[r2SCAN meta-GGA] Au9Ge2O8(NO3) (P1, #1): heat of formation = -0.33 eV per atom